LAK on r²SCAN geometries predicts that an O atom (bonded to 3 In and 1 Zn; 3.34 Å from the defect) at an O vacancy (charge +2; the missing O was bonded to 3 In and 1 Zn; nearest metals In at 2.3 Å, In at 2.7 Å, Zn at 2.7 Å, In at 2.8 Å and In at 3.4 Å) in amorphous In-Ga-Zn oxide (In:Ga:Zn = 5:1:3) (remark: such values missed their lab check; a learned potential made the glass; includes a lasting rearrangement of the glass) has a quadrupole coupling C_Q of ¹⁷O of -2.71 MHz.